Calculated properties

MnFe2GaN4 in I-42m, no. 121 / r2SCAN meta-GGA / formation enthalpy -0.3 eV/atom